Computed values

## intermetallic Sc4MgZn3Sn4 (Imm2, #44)
HSE06 results
cell volume per atom: 21 Å3/atom

## mercury lead selenide HgPbSe2 (Pmc21, #26)
AM05 results
cell volume per atom: 33 Å3/atom